tetragonal Cu2Sc2Ba3O5S2 (space group I4/mmm), uniaxial strain ∥ [001]: -1.5%
functional: PBEsol
lowest optical phonon frequency at Γ (imaginary shown as negative): 39.97 cm⁻¹
mean high-frequency relative permittivity: 6.076
long-wavelength index of refraction (isotropic average): 2.465